Simulation summary

orthorhombic Cs2HgGe (space group Cmcm) / HSE / theoretical band gap 0.6 eV
cubic SnSi (space group F-43m), carriers: both / full matrix elements in PBEsol, on HSE06's bands / electron mobility calculated with full electron–phonon matrix elements 820 cm²/(V s) / μh from full matrix elements 1700 cm²/(V s)
triclinic Ca2Dy2Ti2TaNbO8N4 (space group P1) / HSE (remark: 4f levels left out) / theoretical smallest valence-to-conduction band separation at the same k-point 2.72 eV
SiPN3 (space group Cc) / HSE / theoretical smallest valence-to-conduction band separation at the same k-point 5.85 eV
monoclinic ScGa3N4 (space group Cm) / r²SCAN / volume per atom 12 Å³/atom
AgMg2InTe4 (space group I-42m) / r2SCAN+rVV10 / volume per atom 33 Å³/atom
(110) Ruddlesden-Popper strontium orthotitanate surface (space group I4/mmm) / r²SCAN / specific surface energy 1.0 J/m²
monoclinic Cs3K3Pd2PtC6 (space group C2), temperature: 300 / r²SCAN / largest eigenvalue of κ_lat (r2SCAN, phonon BTE, T = 300 K) 2.50 W/m-K / directionally averaged lattice thermal conductivity κl at 300 K for a monoisotopic composition (Peierls–Boltzmann equation, r2SCAN) 1.77 W/m-K / τ_4ph⁻¹/τ_tot⁻¹ for heat-carrying modes (r2SCAN-BTE, T = 300 K) 19.7 % / κ-weighted median phonon MFP (r2SCAN, BTE, 300 K) 7.1 nm / lattice thermal conductivity along the a axis at 300 K from the Boltzmann transport equation with r2SCAN 2.31 W/m-K / lattice thermal conductivity along the b axis at 300 K (BTE, r2SCAN) 2.50 W/m-K